DFT results

When an O atom (bonded to 1 In and 2 Ga; 3.35 Å from the defect) at an O vacancy (charge 0; the missing O was bonded to 2 In, 1 Ga and 1 Zn; nearest metals Zn at 1.8 Å, Ga at 1.9 Å, In at 2.6 Å, In at 2.6 Å and Ga at 3.3 Å) in a-InGaZnO4 (low density, 4.75 g/cc) is calculated with HSE06 on r2SCAN geometries (remark: such values missed their lab check; a learned potential made the glass), the quadrupole coupling C_Q of ¹⁷O is 3.31 MHz.